{"compound": "Hf6IrGa2", "space_group": "P-62m", "method": "RPBE", "remark": "−2.66 eV on another face", "RPBE adsorption energy of CO [eV]": -3.05}
{"compound": "HgZn2Te3", "space_group": "Cc", "method": "r²SCAN+rVV10", "net magnetization [μB/atom]": 0.0}
{"compound": "Ba6BiAl(BO3)6", "space_group": "R-3", "method": "r²SCAN+rVV10", "shear modulus [GPa]": 38, "Young's modulus [GPa]": 100}
{"compound": "β-K2SO4-type Ba2SiO4", "method": "DFT-r2SCAN", "EST(h⁺) [eV]": 0.72, "depth of the hole polaron level [eV]": 1.94, "depth of the small hole polaron state localised on oxygen [eV]": 1.94}
{"compound": "KTP-type KSnO(AsO4)", "method": "DFT-r2SCAN", "shear modulus [GPa]": 41, "Young's modulus [GPa]": 104}
{"compound": "SrLaPd2", "space_group": "Pmmn", "method": "DFT-r2SCAN", "bulk elastic modulus [GPa]": 50}
{"compound": "Zn8Ge3SiO16", "space_group": "P-4m2", "system": "gap: HSE06", "method": "the Bethe-Salpeter equation (on r²SCAN's bands)", "Eb^BSE (lowest singlet exciton) [eV]": 0.227}
{"compound": "Ca3Mg21Mn4O32", "space_group": "Cmmm", "method": "r²SCAN+U", "net magnetization [μB/atom]": 0.0}